Ba2Au (space group C2/m) was studied in r²SCAN+rVV10, where its average Ba Bader charge equals 0.79 e and its average Au Bader charge equals -1.59 e.
Within r²SCAN+U, KCuPO4 (space group P21) is found to have an average K Bader charge of 0.88 e, an average Cu Bader charge of 1.28 e, an average P Bader charge of 3.86 e and an average O Bader charge of -1.50 e.